{"compound": "CsEuW2O8", "space_group": "C2/c", "system": "151Eu Mössbauer effect", "method": "r2SCAN", "isomer shift against EuF3 (Eu) [mm/s]": 1.0}
{"compound": "MnFeIrGa", "space_group": "F-43m", "method": "r²SCAN + SOC", "spin magnetisation [T]": 1.47}
{"compound": "YCoGeH", "space_group": "P4/nmm", "method": "r2SCAN", "net magnetic moment [μB/atom]": 0.0}
{"compound": "Y2CuGe2O8", "space_group": "Cm", "method": "r2SCAN", "electron mass (at 5° from a) [m_e]": 14, "electron mass (along b) [m_e]": 21}
{"compound": "Y2Ni2Ge3", "space_group": "Cmcm", "method": "r2SCAN", "interband ε2 (0.5 eV)": 30, "interband ε2 (0.75 eV)": 26, "interband ε2 (1 eV)": 25, "interband ε2 (1.25 eV)": 27, "interband ε2 (1.5 eV)": 19, "interband ε2 (2 eV)": 20}
{"compound": "Pd2Pt8Ga", "space_group": "C2/m", "method": "r2SCAN", "calculated band gap with spin-orbit coupling [eV]": 0.00}
{"compound": "Sr2IrPt3Sb4", "space_group": "P-4m2", "method": "r2SCAN", "interband ε2 (3 eV)": 8.3, "interband ε2 (5 eV)": 8.2}
{"compound": "Li2MgPd3O8", "space_group": "R-3m", "method": "r2SCAN", "energy above hull [meV/atom]": 0.0, "cohesive energy [eV/atom]": 4.15, "density [g/cm³]": 5.29}